First-principles data

## CoCp2 adsorbed on Si0.5Ge0.5(100)-(2×1), with one Cl on each dimer atom, coverage 0.82 per nm², intact
r2SCAN+rVV10 results
remark: not checked against measurements; the gap nearly closes, so it's sensitive to the cell and method; one random arrangement of the alloy
E_slab+ads − E_slab − E_ads,free: -0.99 eV

## intermediate of the gas-phase ligand exchange Ru(EtCp)(dmpd) + Al(CH3)3 → Ru(EtCp)(CH3) + Al(dmpd)(CH3)2, singlet, with both the old and the new bonds; dmpd: 2,4-dimethylpentadienyl
ωB97X-D3(BJ) results
interatomic distance R(Ru-C) for the bond cleaved during the reaction: 2.07 angstrom
Ru-C Mayer bond order (bond broken by the reaction): 1.89
interatomic distance R(Al-C) for the bond cleaved during the reaction: 2.15 angstrom
Al-C Mayer bond order (bond broken by the reaction): 0.50
d(Ru–C) for the bond formed by the reaction: 2.22 angstrom
Mayer bond order of the Ru–C bond formed in the reaction: 0.64

## InGaZnO4 (amorphous, low density, 5.53 g/cm³), O atom (bonded to 2 In, 1 Ga and 1 Zn; 2.66 Å from the defect) at an O vacancy (charge 0; the missing O was bonded to 1 In, 1 Ga and 2 Zn; nearest metals In at 1.9 Å, Zn at 2.0 Å, Zn at 2.2 Å, Ga at 2.3 Å and Zn at 3.6 Å)
r²SCAN results
remark: such values missed their lab check; a learned potential made the glass
¹⁷O NMR quadrupolar coupling parameter C_Q: 3.69 MHz
asymmetry parameter η of the electric field gradient tensor: 0.50

## wurtzite-structure GaN containing 16.7 at.% magnesium and 16.7 at.% hafnium relative to total cations, (0001) film, biaxial strain ε = +2%, one Ga32Mg8Hf8N48 quasirandom cell, no domain walls
r2SCAN+rVV10 results
frozen-ion piezoelectric constant e33: -0.66 C m⁻²
e33^int: 3.00 C m⁻²
clamped-ion elastic constant C33: 365 GPa

## CH3CHCHCH2* → CH2CHCHCH2* + H* on Ir(211)
rev-vdW-DF2 results
remark: not checked against measurements
reaction energy at infinite separation of the adsorbed species: -0.64 eV

## the reaction SiBrI* → SiBr* + I* on Si-terminated tetragonal MoSi2(112)
harmonic transition-state theory on r2SCAN+rVV10//rev-vdW-DF2 results
remark: the same calculation in rev-vdW-DF2 missed its lab check on barriers; the surface itself rearranges
log10 of the reverse reaction rate per site in s⁻¹ at unit coverages and 300 °C: 8.1

## O-site N dopant in amorphous InGaZnO (In/Ga/Zn = 1/1/2), EF = E_CBM, chemical potentials from ½N2 and ½O2, O site with bonds of 1.90 Å to Ga, 2.08 and 2.25 Å to Zn and 2.09 Å to In before substitution
HSE06 results
remark: a learned potential made the glass; not checked against measurements, and a related check on crystals missed; one site in one model
formation energy in charge state +1: 6.10 eV
formation energy in charge state -1: 3.10 eV

## a-Al2O3 with a surface OH coverage of 7.2 per nm², reaction O-H* + MoCl5 → O-MoCl4* + HCl at a full inhibitor layer of iodoethane (bound by EtI + H* → C2H5* + HI; 4.5 per nm²), A = 1.11 nm², P = 10 Pa
transition-state theory on rev-vdW-DF2//r2SCAN+rVV10 results
remark: not checked against measurements; from a constrained structure, not a true saddle; one patch of a glass that a learned potential made; the slab has a lower form; with estimated vibrations
log10 of the site-normalized net reaction rate in s⁻¹ at 250 °C, with competing channels neglected: -7.7
log10 of the site-normalized net reaction rate in s⁻¹ at 400 °C, with competing channels neglected: -6.5
log10 of the site-normalized net reaction rate in s⁻¹ at 550 °C, with competing channels neglected: -5.7

## gas-phase dissociation SnMe(OH)2⁻ → Sn(OH)2 + CH3⁻
ωB97M-V//ωB97X-D3(BJ) results
remark: not checked against measurements
0 K dissociation energy: 3.02 eV

## a free-standing (001) film of 4 cation layers cut from monoclinic (P21/c) HfO2, with 2 × (O replaced by 2 F) on each face per 26 Å² cell
r2SCAN+rVV10 results
remark: not checked against measurements; the k-mesh can miss a band edge
χ (bulk CBM, two-surface average): 4.95 eV

## amorphous oxide with a metal composition of In:Ga:Zn = 1:3:6, O atom (bonded to 2 In, 1 Ga and 1 Zn; 2.81 Å from the defect) at interstitial H (charge -1; as H on metal; nearest metals Zn at 1.7 Å, In at 1.8 Å, In at 2.7 Å, Zn at 3.3 Å and In at 3.4 Å)
r²SCAN results
remark: not checked against measurements; a learned potential made the glass; usually not the lowest form at this charge; without the cell's charged background, about 0.2 eV higher per unit of positive charge; with the core hole its sign may differ
ΔEB(O 1s, initial state) with respect to the pristine-film O average: -0.57 eV
initial-state oxygen 1s core-electron binding energy minus that of the same atom without the defect: -0.05 eV

## the gas-phase reaction Ta(N(CH3)2)5 → TaH(N(CH3)2)4 + CH3NCH2
r2SCAN-D4//PBE0-D3(BJ) results
remark: the same calculation in ωB97M-V missed its lab check on main-group barriers; the saddle lies below the separated products
activation enthalpy ΔH‡ at 298 K, one step: 156.6 kJ/mol

## beta-Si3N4, H interstitial next to a Ge-on-Si substitution (H(i)–Ge(Si)), charge +1, atom: N with 1 H at 1.08 Å, 2 Si at 1.81 to 1.82 Å and 1 Ge at 1.92 Å, 1.1 Å from the defect
r2SCAN ΔSCF results
remark: such values missed their lab check
N 1s binding energy shift with respect to the corresponding site in the pristine bulk: 2.17 eV
N 1s core-level binding energy shift relative to the average over N sites in the perfect crystal: 1.86 eV
initial-state term of ΔEB(N 1s) (defective minus perfect crystal, same site): 2.30 eV
screening contribution to the N 1s binding-energy shift with respect to the corresponding site in the pristine crystal: -0.13 eV

## gaseous RuCl(CO)⁻, triplet, anion of: carbonylchlororuthenium
B2GP-PLYP-D3(BJ)//ωB97X-D3(BJ) results
remark: the singlet is spin-contaminated, so the true gap is probably about twice this
ΔE_elec(singlet − triplet): 0.31 eV

## Hf0.5Zr0.5O2 (Pca2₁), Hf16Zr16O64 SQS (one configuration), (111) film strained biaxially by +3%, collective polarization reversal, o-t-o path
r2SCAN+rVV10 results
remark: the tetragonal structure is no minimum here, so the path may pass by others
volume per cation at the transition state: 34.30 Å³
calculated band gap Eg (at the transition state): 4.7 eV

## interstitial O at the asymmetric 33.6° grain boundary (-2 -13 5)/(-3 -3 2) (Σ33) in bcc Mo, site ranked 66 of 90 from the most stable by a learned potential, 0.72 solute atoms per nm²
r2SCAN + Landauer transport results
remark: this method missed its lab check on pure metals' clean boundaries
increase in resistance-area product over the clean boundary: 0.075 fΩ m²
Sharvin-corrected specific resistance: 0.913 fΩ m²
average reflection probability R for electrons incident from the (-2 -13 5) grain: 52.9 %
average reflection probability R for electrons incident from the (-3 -3 2) grain: 52.2 %
area-normalised Landauer conductance, G/A: 0.5757 ×10¹⁵ S/m²

## gas-phase dissociative ionization e⁻ + IrCp(CO)(N2) → Ir(CO)(N2) + Cp⁺ + 2 e⁻
ωB97M-V//ωB97X-D3(BJ) results
remark: not checked against measurements
thermochemical threshold at 0 K: 11.70 eV

## w-AlN, Ti-on-Al substitution next to a Li-on-Al substitution (Ti(Al)–Li(Al)), minimum-energy configuration at every charge state
r²SCAN results
remark: not checked against measurements
minimum principal component of the elastic dipole tensor, charge state -2, Fermi level at the valence band maximum (positive for expansion): -8.1 eV
middle eigenvalue of the elastic dipole tensor, charge state -2, EF at the valence band maximum (positive for lattice expansion): 21.0 eV
largest elastic dipole eigenvalue at charge -2, Fermi energy at the valence-band maximum (positive if the lattice expands): 21.3 eV

## gallium- and scandium-doped Pca2_1 ZrO2 with the two dopants on 6.25% and 6.25% of the cation sites respectively and 3.12% of the O sites vacant for charge compensation, fully relaxed, one Zr28Ga2Sc2O62 special quasirandom structure (SQS), single-domain, x_1 along the long axis and x_3 along P, with P referenced to fluorite
LDA results
remark: not checked against measurements; the polar phase is strongly distorted; functionals disagree widely
piezoelectric tensor component e33: -4.61 C m⁻²

## aqueous species MoOF2(OH)3²⁻, spin-1/2 octahedral complex
B3LYP-D4/C-PCM with 12 explicit outer waters results
Mo–F bond length (avg.): 2.131 angstrom
average Mo–O distance to the oxo ligands: 1.694 angstrom
mean Mo–OH bond distance: 2.001 angstrom
total number of HBs donated to the outer solvating waters: 3
number of solute–outer water hydrogen bonds with the solute as acceptor: 9

## gas-phase dissociation RuMeF → RuMe + F
PBE0-D3(BJ)//ωB97X-D3(BJ) results
remark: not checked against measurements
bond dissociation energy at 0 K: 4.49 eV

## amorphous oxide with a metal composition of In:Ga:Zn = 3:1:2, O atom (bonded to 3 In and 1 Zn; 3.77 Å from the defect) at an O vacancy (charge +2; the missing O was bonded to 4 In; nearest metals In at 2.0 Å, In at 2.3 Å, In at 2.4 Å, In at 2.4 Å and Ga at 3.3 Å)
r²SCAN results
remark: such values missed their lab check; a learned potential made the glass; includes a lasting rearrangement of the glass
¹⁷O NMR quadrupolar coupling parameter C_Q: -2.27 MHz
asymmetry parameter η of the electric field gradient tensor: 0.70

## gas-phase reaction AlMe2(OiPr) + HF → AlMe2F + iPrOH
CCSD(T)//PBE0-D3(BJ) results
remark: not checked against measurements; the reactants first form a complex; the barrier from the reactants' complex may be much higher
apparent enthalpy barrier of the single step at 298 K, relative to infinitely separated reactants: -37.3 kJ/mol

## gas-phase ion-pair formation e⁻ + ZnEt(NH2) → ZnEt⁺ + NH2⁻ + e⁻
B2GP-PLYP-D3(BJ)//ωB97X-D3(BJ) results
remark: not checked against measurements
thermochemical threshold at 0 K: 9.82 eV